wurtzite ZnO, nitrogen–sulfur defect pair (N_O–S_O), charge +2, spin 1/2, about C1 symmetry, nucleus: Zn with 3 O at 1.91 to 1.95 Å and 1 S at 2.38 Å, 3.3 Å from the atom with the most spin
functional: HSE06 hybrid DFT
⁶⁷Zn electric quadrupole coupling e²qQ/h: 35.8 MHz
quadrupole asymmetry parameter: 0.10
local spin population from Voronoi analysis: 0.023 electrons
s-projected spin magnetization within the atom's PAW sphere: -0.001 electrons
p-orbital spin population in the atom's PAW sphere: 0.007 electrons
d-projected spin magnetization within the atom's PAW sphere: 0.011 electrons